Simulation summary

crystal, symmetry, system, functional, softest optical mode frequency at q = 0 (negative if unstable) [cm-1]
Li3AuF6, R3, -, SevenNet-0 (machine-learned potential), -194.7
Pd2CuAuZn, Cmcm, -, PET-OMat-S (machine-learned potential), 60.55
C4H3N3, #7, under 1.5 GPa pressure, rVV10, 74.05
TcZnPb2O6, #87, -, MACE-MPA-0 (machine-learned potential), -81.40